Relaxed structures from a DFT study of interstitial O near the interface of amorphous ZrO2 on amorphous Al2O3

They can include metastable forms and reference structures, such as a clean host or a free molecule. Learned potentials proposed many of the starting structures, and made any amorphous part.

A periodic cell (Al52O159Zr40, charge +2), relaxed in r2SCAN:
251
Lattice="11 0 0 0 11 0 0 0 23.5601" pbc="T T T"
O 0.699 4.413 0.078
Zr 10.961 6.449 0.082
Al 3.195 7.029 0.143
O 7.087 7.429 0.112
Zr 1.119 9.38 0.247
Zr 4.629 2.2 0.363
O 2.4 0.047 0.47
O 9.647 3.012 0.511
O 3.646 5.32 0.58
Zr 8.129 1.747 0.751
Zr 4.488 9.848 0.885
O 1.522 7.469 1.135
O 10.046 8.084 1.234
Zr 8.09 8.805 1.282
O 7.483 5.118 1.358
O 4.437 7.608 1.407
O 8.486 10.892 1.485
O 0.948 1.811 1.595
Zr 5.424 5.632 1.709
O 6.226 9.72 1.818
O 4.995 3.621 1.926
O 4.244 1.053 1.987
O 10.383 5.672 2.048
Zr 0.09 3.655 2.112
O 0.837 9.783 2.238
O 6.883 1.677 2.439
Zr 2.196 0.455 2.641
O 3.428 9.719 2.667
O 7.13 7.029 2.974
Zr 0.303 7.827 2.951
O 1.684 4.239 3.104
Zr 8.467 5.432 3.134
O 9.52 3.546 3.447
O 8.454 9.262 3.375
Zr 7.223 10.886 3.36
Zr 5.128 2.334 3.512
O 4.641 6.033 3.631
O 2.188 7.079 3.587
Zr 3.956 8.007 3.605
O 0.697 0.897 4.117
O 7.014 4.087 4.062
O 3.299 1.377 4.215
O 9.642 6.986 4.182
O 8.875 0.677 4.409
Zr 2.699 5.131 4.531
O 5.909 9.376 4.488
O 4.338 3.737 4.686
O 0.318 8.876 4.718
Zr 7.554 8.02 4.8
O 6.474 1.473 4.955
Zr 8.38 2.622 4.973
Zr 10.396 10.601 5.214
O 1.194 0.654 5.481
O 7.37 6.15 5.626
O 3.664 8.242 5.628
O 1.952 3.566 5.798
Zr 5.791 4.783 5.775
O 1.32 6.127 5.867
O 9.052 9.065 5.929
Zr 10.568 7.367 6.141
Zr 2.927 1.792 6.173
O 10.035 2.602 6.207
O 9.88 5.414 6.288
O 4.566 0.479 6.414
O 3.935 5.712 6.4
Zr 4.994 9.519 6.517
O 7.351 3.474 6.602
O 6.753 8.545 6.77
Zr 0.451 4.262 6.974
O 4.641 3.066 7.145
O 1.056 8.328 7.298
O 10.412 10.678 7.323
O 8.12 0.837 7.371
Zr 6.106 1.548 7.402
Zr 2.773 7.053 7.367
Zr 8.277 5.36 7.632
O 2.215 0.536 7.715
Zr 8.125 9.774 7.706
O 6.199 5.384 7.827
O 9.258 7.368 7.883
Zr 9.987 1.743 8.13
O 3.711 8.9 8.122
O 0.916 2.637 8.169
O 6.114 10.518 8.201
O 1.333 5.657 8.338
O 9.694 4.005 8.422
Zr 1.159 10.043 8.423
Zr 4.885 4.268 8.872
O 6.253 2.632 9.165
O 4.185 1.107 9.299
O 3.818 6.241 9.32
O 3.024 3.731 9.506
O 0.144 0.568 9.558
O 8.662 9.467 9.627
O 8.329 5.707 9.685
Zr 2.177 1.761 9.765
Zr 4.391 10.069 9.77
O 9.145 2.094 9.952
Zr 9.387 7.397 10.004
O 1.623 7.751 10.048
O 0.349 8.491 10.04
Zr 1.927 5.405 10.245
O 5.915 8.525 10.188
O 2.316 10.457 10.161
Zr 9.501 4.051 10.584
O 0.784 3.792 10.663
O 5.396 4.274 10.938
Zr 5.432 1.958 10.956
Zr 4.701 7.09 11.027
O 10.602 6.059 11.069
O 5.705 10.955 11.114
Zr 7.325 9.696 11.278
Zr 10.182 0.867 11.419
O 3.714 8.803 11.406
O 3.555 1.979 11.529
O 8.457 7.91 11.679
O 1.219 1.485 11.762
Zr 1.609 9.046 11.81
O 8.196 0.448 11.892
O 3.046 6.131 11.978
O 8.166 4.385 12.071
O 10.099 2.764 12.196
O 6.236 6.508 12.221
Al 6.463 4.715 12.254
O 10.91 10.092 12.29
Al 0.803 3.241 12.377
O 6.361 2.261 12.807
Al 2.667 1.329 12.937
Al 10.714 6.28 12.882
O 1.036 7.487 13.058
Al 7.533 7.345 13.187
O 6.954 9.11 13.203
O 0.588 4.808 13.257
Al 8.062 1.447 13.439
O 2.069 10.508 13.398
O 2.082 2.92 13.604
O 9.052 6.274 13.656
O 4.161 0.697 13.8
O 9.782 0.798 13.805
Al 2.703 6.613 13.759
O 6.587 4.649 14.028
O 3.462 8.238 14.141
Al 0.227 10.709 14.09
Al 8.357 4.582 14.175
Al 5.546 1.636 14.295
O 8.598 2.856 14.438
O 4.343 5.921 14.534
Al 3.548 10.059 14.454
O 6.947 0.559 14.594
Al 6.808 9.806 14.829
Al 1.445 4.08 14.885
O 6.739 7.279 14.923
Al 10.139 2.11 15.128
O 0.764 1.161 15.152
O 1.937 5.816 15.232
Al 4.869 7.581 15.16
Al 5.353 4.686 15.268
O 5.15 9.514 15.41
O 10.736 9.61 15.37
O 5.14 2.895 15.482
O 10.759 3.809 15.523
O 8.139 9.204 15.818
O 8.376 5.202 15.979
O 2.992 10.755 15.97
Al 8.129 7.34 16.135
O 2.325 3.158 16.186
Al 2.13 1.296 16.259
O 9.916 7.078 16.369
O 9.457 1.16 16.471
Al 10.174 5.178 16.621
Al 9.261 10.366 16.578
Al 0.03 8.428 16.653
O 4.334 7.372 16.835
O 5.811 4.898 17.029
Al 2.197 6.218 16.98
Al 5.42 2.422 17.236
Al 4.338 10.291 17.178
O 5.234 0.757 17.264
O 1.6 7.897 17.308
O 7.166 2.806 17.493
Al 7.594 4.591 17.484
O 0.658 5.487 17.531
O 7.334 7.222 17.737
Al 8.352 1.548 17.763
O 10.334 9.651 17.803
O 7.988 10.839 17.928
O 2.444 1.5 17.957
Al 2.502 3.35 17.958
Al 5.584 7.633 18.026
O 9.539 4.326 18.104
O 3.154 5.169 18.055
O 5.543 9.361 18.256
O 2.977 10.026 18.402
O 4.349 3.139 18.549
Al 4.866 4.956 18.603
Al 2.111 8.613 18.855
O 1.142 3.51 19.124
Al 6.946 10.045 19.092
Al 0.096 4.99 19.206
O 7.553 5.058 19.214
O 9.027 1.999 19.298
O 5.299 6.547 19.375
Al 10.659 10.325 19.41
Al 2.648 0.441 19.455
Al 7.935 6.881 19.529
O 0.814 0.578 19.733
Al 8.76 3.781 19.747
O 9.671 6.797 19.677
O 0.659 8.936 19.83
O 7.514 8.652 20.019
O 3.02 7.849 20.131
O 1.063 6.188 20.159
O 6.661 0.342 20.335
Al 0.956 2.258 20.355
O 5.324 4.346 20.41
O 2.71 1.922 20.48
Al 3.94 3.138 20.541
O 9.39 10.697 20.547
Al 10.954 7.511 20.579
Al 8.217 1.226 20.715
O 10.221 4.141 20.7
O 3.737 10.533 20.792
Al 2.638 6.25 20.972
O 7.799 3.016 21.067
Al 5.597 5.973 21.164
O 2.959 4.468 21.293
O 7.272 6.659 21.315
Al 3.946 8.759 21.379
Al 5.256 0.193 21.474
O 5.012 2.156 21.596
Al 6.316 3.408 21.826
Al 7.177 8.412 21.847
O 4.255 6.876 21.921
O 5.595 9.252 21.914
O 0.417 2.332 22.059
O 10.988 8.043 22.296
Al 9.504 10.553 22.298
O 8.483 0.97 22.468
Al 10.301 3.754 22.509
O 1.901 6.271 22.622
O 6.122 4.986 22.676
O 9.358 5.411 22.849
O 8.427 9.279 22.779
O 3.069 8.795 23.041
O 0.059 10.91 23.029
Al 2.445 4.467 23.053
Al 7.646 5.807 23.172
O 5.178 0.323 23.26
Al 1.289 1.439 23.401
O 2.753 2.701 23.369
O 6.574 2.657 23.463

A periodic cell (Al52O159Zr40, charge +2), relaxed in r2SCAN:
251
Lattice="11 0 0 0 11 0 0 0 23.5601" pbc="T T T"
O 0.73 4.552 0.126
Zr 1.242 9.489 0.096
Zr 10.99 6.545 0.229
Zr 4.646 2.253 0.391
O 2.378 0.198 0.472
O 9.609 3.107 0.51
O 3.882 5.417 0.501
O 6.766 7.092 0.555
Zr 8.106 1.867 0.765
O 9.031 10.746 1.022
O 9.579 7.832 1.109
Zr 7.778 8.726 1.069
Zr 4.405 10.053 1.075
O 4.27 7.846 1.454
O 1.198 7.865 1.478
O 0.919 1.977 1.591
O 7.491 4.929 1.608
O 6.289 9.947 1.785
Zr 5.374 5.755 1.937
O 10.084 0.007 2.003
O 4.332 1.056 2.013
O 5.054 3.634 1.988
O 0.086 10 1.97
Zr 0.032 3.786 2.197
O 10.315 5.743 2.183
O 7.061 1.491 2.507
O 2.937 9.864 2.581
Zr 2.179 0.794 2.758
Zr 10.499 7.965 2.983
O 1.682 4.242 3.076
O 8.39 9.011 3.087
Zr 2.87 7.904 3.288
Zr 8.294 5.263 3.437
O 3.881 6.141 3.356
O 6.651 6.673 3.369
Zr 5.259 2.397 3.601
O 9.522 3.545 3.613
Zr 7.306 10.733 3.666
O 1.171 7.007 3.968
O 3.364 1.65 4.153
O 6.95 3.843 4.216
O 9.038 0.694 4.265
O 1.024 0.709 4.398
O 9.331 6.925 4.351
O 5.949 9.473 4.495
Zr 2.675 4.961 4.645
O 4.445 3.924 4.68
O 10.87 8.965 4.819
Zr 7.418 7.889 4.909
O 6.505 1.336 5.062
Zr 8.401 2.466 5.073
O 3.366 8.431 5.119
Zr 10.424 10.797 5.515
O 1.815 3.365 5.649
O 8.404 9.639 5.616
O 7.51 5.918 5.687
Zr 2.35 1.379 6.015
Zr 5.808 4.736 6.038
Zr 10.938 7.124 6.005
O 1.608 5.885 6.194
Zr 4.72 9.394 6.228
O 4.153 0.377 6.304
O 10.089 1.95 6.293
O 10.195 5.175 6.28
O 4.148 5.906 6.468
O 7.723 3.421 6.733
O 6.477 8.251 6.687
O 1.293 10.819 6.739
O 4.866 3.219 7.206
Zr 0.723 4.087 7.224
O 1.067 8.066 7.425
Zr 5.731 1.374 7.523
O 9.923 10.417 7.545
O 7.775 0.774 7.622
Zr 8.502 5.24 7.554
O 9.321 7.324 7.62
Zr 7.811 9.643 7.595
Zr 2.834 6.861 7.755
O 1.6 2.283 7.908
O 6.425 5.269 7.995
O 3.716 8.718 7.994
O 5.821 10.305 7.956
Zr 9.535 1.596 8.268
O 10 3.72 8.426
Zr 0.745 9.859 8.468
O 1.514 5.405 8.572
O 4 0.98 8.887
Zr 5.094 4.193 9.073
O 6.181 2.391 9.264
O 4.101 6.033 9.444
O 10.99 0.713 9.514
O 8.406 9.293 9.507
O 8.602 5.576 9.576
Zr 4.31 10.027 9.589
Zr 2.25 1.769 9.811
O 3.209 3.63 9.792
O 2.192 10.424 9.829
Zr 9.468 7.437 9.914
O 0.064 8.704 10.04
O 8.932 2.159 10.132
O 2.281 7.388 10.249
O 5.794 8.488 10.176
Zr 2.099 5.323 10.534
O 0.816 3.677 10.647
Zr 9.598 4.042 10.647
O 5.834 10.944 10.705
O 5.591 4.033 11.105
O 10.665 6.053 11.097
Zr 4.504 7.245 11.098
Zr 5.638 1.875 11.173
Zr 7.296 9.612 11.213
Zr 10.185 0.831 11.485
O 3.708 1.577 11.454
O 3.673 9.09 11.464
O 8.465 7.834 11.6
Zr 1.56 8.93 11.588
O 1.292 1.414 11.771
O 8.213 0.342 11.958
O 8.249 4.451 12.164
O 3.252 5.915 12.208
O 6.185 6.547 12.227
O 10.177 2.714 12.286
Al 6.525 4.811 12.321
O 10.954 10.086 12.31
Al 0.889 3.15 12.383
Al 2.747 1.201 12.93
Al 10.78 6.271 12.88
O 6.489 2.115 12.984
O 1.144 7.447 13.021
Al 7.571 7.337 13.132
O 0.71 4.778 13.201
O 6.987 9.09 13.18
O 2.124 10.451 13.427
O 2.239 2.889 13.547
Al 8.128 1.331 13.556
O 9.118 6.31 13.701
O 4.278 0.618 13.805
Al 2.76 6.579 13.82
O 9.833 0.732 13.869
O 6.624 4.596 14.082
O 3.574 8.172 14.141
Al 0.331 10.662 14.082
Al 8.414 4.546 14.18
Al 5.635 1.504 14.434
Al 3.606 10.002 14.444
O 8.663 2.815 14.487
O 7.04 0.444 14.748
O 4.388 5.826 14.662
Al 1.541 4.085 14.845
O 6.784 7.311 14.911
Al 6.867 9.669 14.86
O 0.876 1.195 15.075
Al 10.245 2.12 15.104
Al 4.918 7.502 15.179
Al 5.393 4.571 15.334
O 1.948 5.832 15.264
O 10.823 9.643 15.433
O 10.847 3.838 15.5
O 5.192 9.476 15.46
O 5.235 2.753 15.632
O 8.236 9.165 15.857
O 8.435 5.201 15.985
O 3.115 10.834 15.964
Al 8.214 7.295 16.083
Al 2.189 1.345 16.232
O 2.4 3.195 16.174
O 9.983 7.072 16.399
O 9.679 1.222 16.52
Al 10.256 5.188 16.629
Al 9.329 10.419 16.57
Al 0.045 8.451 16.716
O 4.283 7.309 16.836
Al 2.284 6.267 17
O 5.845 4.875 17.075
Al 4.327 10.293 17.211
Al 5.524 2.358 17.405
O 1.62 7.928 17.362
Al 7.632 4.682 17.531
O 5.36 0.666 17.63
O 7.26 2.852 17.609
O 0.718 5.532 17.579
O 7.347 7.118 17.659
O 8.029 0.008 17.8
Al 8.558 1.676 17.767
O 2.448 1.552 17.947
O 10.338 9.684 17.862
Al 2.503 3.394 17.967
Al 5.597 7.58 17.968
O 9.57 4.372 18.126
O 3.168 5.167 18.099
O 5.482 9.288 18.202
O 2.938 10.086 18.407
O 4.373 3.135 18.596
Al 4.872 4.949 18.625
Al 6.791 10.314 18.804
Al 2.094 8.677 18.89
O 1.138 3.568 19.153
Al 0.127 5.079 19.25
O 7.608 5.131 19.29
O 5.297 6.557 19.337
O 9.195 2.017 19.353
Al 8.018 6.999 19.422
Al 2.631 0.526 19.451
Al 10.634 10.373 19.48
O 7.644 8.904 19.603
O 9.743 6.886 19.663
O 0.805 0.636 19.751
Al 8.799 3.817 19.771
O 0.672 9.002 19.91
O 3.027 7.919 20.161
O 6.675 0.439 20.263
O 1.073 6.237 20.31
Al 0.919 2.313 20.373
O 5.303 4.408 20.432
O 2.681 2.011 20.508
Al 3.907 3.226 20.601
Al 8.263 1.225 20.713
O 10.216 4.257 20.749
Al 10.972 7.58 20.655
O 3.723 10.667 20.747
O 9.417 10.73 20.695
O 7.812 2.983 21.018
Al 2.68 6.34 21.039
Al 5.788 6.069 21.086
O 7.279 7.029 21.137
Al 7.244 8.772 21.304
Al 3.995 8.92 21.282
Al 5.262 0.3 21.431
O 2.955 4.576 21.388
O 5.014 2.233 21.628
O 5.657 9.406 21.64
Al 6.355 3.459 21.762
O 4.405 6.962 21.865
O 0.423 2.451 22.097
O 0.051 8.142 22.389
O 8.357 0.988 22.521
Al 10.338 3.884 22.539
O 6.45 5.055 22.483
Al 9.452 10.598 22.492
O 8.261 9.26 22.666
O 2.045 6.485 22.807
O 0.134 10.971 22.935
O 9.388 5.511 22.968
O 3.202 8.937 22.986
O 5.105 0.347 23.233
Al 2.509 4.606 23.152
Al 1.307 1.569 23.419
O 2.788 2.834 23.449
O 6.588 2.759 23.481
Al 7.707 5.668 23.53
Al 3.615 7.133 23.488

A periodic cell (Al52O159Zr40, charge +1, net moment 1 μB), relaxed in r2SCAN:
251
Lattice="11 0 0 0 11 0 0 0 23.5601" pbc="T T T"
O 0.718 4.468 0.087
Zr 10.962 6.495 0.146
Al 3.239 7.116 0.141
Zr 1.155 9.444 0.264
Zr 4.641 2.222 0.372
O 6.899 7.139 0.389
O 2.397 0.114 0.485
O 9.644 3.075 0.474
O 3.697 5.416 0.601
Zr 8.15 1.839 0.767
Zr 4.473 9.964 0.957
O 1.496 7.546 1.156
O 9.95 8.048 1.304
O 8.835 10.849 1.32
O 4.43 7.759 1.425
Zr 7.936 8.542 1.402
O 7.527 4.946 1.486
O 0.953 1.882 1.604
Zr 5.478 5.741 1.696
O 6.355 9.884 1.726
O 5.043 3.65 1.895
O 4.35 1.047 1.973
O 9.608 0.595 2.111
O 10.313 5.634 2.071
Zr 0.083 3.705 2.156
O 0.803 9.83 2.243
O 7.013 1.583 2.516
Zr 2.129 0.543 2.725
O 3.387 9.812 2.714
O 7.205 7.034 2.941
O 1.722 4.335 2.994
Zr 0.274 7.935 3.006
Zr 8.456 5.359 3.292
O 8.316 9.287 3.349
Zr 5.158 2.437 3.533
O 9.547 3.507 3.567
O 4.659 6.151 3.559
O 2.109 7.092 3.597
Zr 3.864 8.051 3.615
Zr 7.058 10.846 3.569
O 3.321 1.525 4.119
O 6.957 3.935 4.121
O 9.678 7 4.202
O 0.944 0.789 4.392
O 5.766 9.365 4.424
Zr 2.702 5.139 4.521
O 8.79 0.498 4.622
O 4.361 3.867 4.652
Zr 7.589 7.997 4.847
O 0.311 8.931 4.797
O 6.359 1.38 5.036
Zr 8.385 2.487 5.03
O 7.532 6.06 5.463
Zr 10.553 10.71 5.471
O 1.826 3.532 5.577
O 3.504 8.307 5.611
Zr 5.827 4.779 5.842
O 1.43 6.11 5.944
O 9.039 9.012 5.944
Zr 2.33 1.517 5.951
O 10.103 2.149 6.229
Zr 10.609 7.328 6.167
O 10.078 5.296 6.303
O 4.043 5.834 6.365
Zr 4.824 9.579 6.449
O 4.128 0.518 6.456
O 7.643 3.511 6.633
O 6.634 8.536 6.643
O 1.317 10.937 6.738
Zr 0.705 4.256 7.092
O 4.903 3.345 7.154
Zr 2.823 7.067 7.424
O 1.006 8.219 7.434
O 7.849 0.892 7.531
Zr 5.787 1.545 7.528
Zr 8.454 5.254 7.616
O 9.99 10.591 7.566
Zr 7.966 9.785 7.652
O 6.4 5.47 7.795
O 1.581 2.437 7.876
O 9.32 7.252 7.857
O 3.755 8.851 8.11
O 5.902 10.459 8.079
Zr 9.651 1.707 8.197
O 10.005 3.845 8.421
O 1.586 5.568 8.396
Zr 0.816 9.971 8.518
Zr 5.107 4.402 8.965
O 4.152 1.185 9.072
O 6.28 2.619 9.201
O 4.104 6.205 9.418
O 0.073 0.841 9.504
O 8.397 9.37 9.534
O 8.479 5.577 9.646
O 3.266 3.751 9.669
Zr 4.348 10.169 9.693
Zr 2.233 1.913 9.806
O 2.252 10.591 9.824
Zr 9.466 7.461 9.992
O 0.043 8.808 10.047
O 8.969 2.195 10.068
O 5.78 8.605 10.245
Zr 2.156 5.429 10.382
O 2.235 7.484 10.379
O 0.905 3.763 10.639
Zr 9.569 4.079 10.638
O 5.826 0.063 10.866
Zr 5.525 2.043 11.04
O 5.569 4.196 11.027
O 10.63 6.095 11.107
Zr 4.461 7.342 11.125
Zr 7.286 9.694 11.267
Zr 10.195 0.891 11.456
O 3.63 1.785 11.512
O 3.649 9.202 11.511
O 8.445 7.904 11.646
Zr 1.532 8.976 11.662
O 1.258 1.475 11.777
O 8.24 0.399 11.943
O 10.168 2.785 12.233
O 8.226 4.489 12.153
O 3.223 5.929 12.189
O 6.157 6.635 12.24
Al 6.508 4.899 12.28
O 10.906 10.133 12.318
Al 0.879 3.237 12.377
Al 2.694 1.26 12.949
O 6.418 2.161 12.883
Al 10.759 6.299 12.903
O 1.107 7.487 13.07
Al 7.54 7.391 13.174
O 6.965 9.145 13.222
O 0.635 4.805 13.257
O 2.067 10.489 13.424
Al 8.085 1.399 13.502
O 2.166 2.914 13.591
O 9.089 6.341 13.705
O 4.198 0.663 13.838
Al 2.758 6.576 13.823
O 9.807 0.801 13.851
O 6.605 4.668 14.041
Al 8.386 4.588 14.149
O 3.549 8.197 14.143
Al 0.275 10.702 14.089
Al 5.583 1.577 14.362
Al 3.55 10.026 14.44
O 8.624 2.86 14.456
O 6.995 0.524 14.697
O 4.368 5.89 14.679
Al 1.493 4.071 14.88
O 6.764 7.313 14.94
Al 6.836 9.763 14.879
O 0.811 1.186 15.138
Al 10.181 2.125 15.128
Al 4.907 7.558 15.208
Al 5.399 4.646 15.31
O 1.939 5.813 15.268
O 10.769 9.639 15.411
O 5.208 2.856 15.54
O 10.806 3.817 15.532
O 5.17 9.509 15.462
O 8.188 9.19 15.859
O 8.403 5.205 15.992
O 3.015 10.748 15.974
Al 8.175 7.315 16.126
O 2.372 3.163 16.192
Al 2.163 1.297 16.256
O 9.956 7.074 16.398
O 9.545 1.191 16.505
Al 10.207 5.173 16.629
Al 9.31 10.389 16.578
Al 0.045 8.44 16.684
O 4.34 7.382 16.881
Al 2.218 6.221 17.006
O 5.846 4.879 17.076
Al 4.349 10.276 17.175
Al 5.465 2.409 17.302
O 1.613 7.898 17.334
O 5.239 0.746 17.366
Al 7.631 4.612 17.522
O 7.211 2.811 17.573
O 0.677 5.49 17.564
O 7.36 7.17 17.731
Al 8.445 1.587 17.791
O 10.346 9.66 17.842
O 8.021 10.893 17.9
O 2.436 1.508 17.963
Al 2.512 3.354 17.97
Al 5.618 7.627 18.039
O 9.55 4.313 18.114
O 3.168 5.173 18.085
O 5.559 9.353 18.255
O 2.981 10.033 18.406
O 4.357 3.142 18.579
Al 4.879 4.965 18.628
Al 2.124 8.623 18.872
Al 6.946 10.113 19.018
O 1.152 3.522 19.145
Al 0.118 5.017 19.234
O 7.597 5.061 19.273
O 9.114 1.972 19.353
O 5.328 6.558 19.393
Al 2.655 0.456 19.455
Al 7.977 6.882 19.52
Al 10.664 10.319 19.459
O 9.712 6.791 19.69
O 0.819 0.58 19.76
Al 8.796 3.765 19.771
O 7.614 8.715 19.884
O 0.68 8.937 19.866
O 3.043 7.864 20.144
O 1.089 6.199 20.203
O 6.697 0.361 20.318
Al 0.959 2.263 20.368
O 5.334 4.372 20.422
O 2.712 1.944 20.491
Al 3.938 3.166 20.556
Al 10.974 7.516 20.62
O 9.407 10.653 20.637
O 10.243 4.169 20.719
Al 8.267 1.195 20.763
O 3.733 10.568 20.775
Al 2.669 6.279 21.004
O 7.841 2.98 21.088
Al 5.649 6.01 21.189
O 2.983 4.503 21.338
O 7.271 6.79 21.315
Al 5.261 0.223 21.437
Al 3.962 8.801 21.37
O 5.03 2.169 21.574
Al 7.209 8.543 21.624
Al 6.337 3.399 21.791
O 5.632 9.293 21.778
O 4.292 6.914 21.944
O 0.434 2.355 22.078
O 10.952 8.076 22.332
Al 9.455 10.451 22.397
O 8.438 0.897 22.537
Al 10.35 3.808 22.514
O 6.212 4.964 22.637
O 1.93 6.341 22.656
O 9.372 5.449 22.865
O 8.313 9.17 22.857
O 3.109 8.874 23.041
Al 2.476 4.538 23.102
O 0.022 10.906 23.063
O 5.139 0.332 23.213
Al 7.686 5.671 23.331
Al 1.315 1.501 23.427
O 2.772 2.766 23.401
O 6.591 2.663 23.459
